First-principles data

C13H11ClN2O7 [P-1]; DFT (r2SCAN); r2SCAN gap without the coupling: 2.68 eV